Simulation summary

[GGA-PBEsol] Cu at the bcc Ta Σ5 (310)[001] symmetric tilt GB, 1 solute atom per 1.04 nm² (remark: the same calculation in r2SCAN missed its lab check): solute segregation energy to the lowest-energy site from a substitutional site in bulk Ta (negative if bound) = -0.83 eV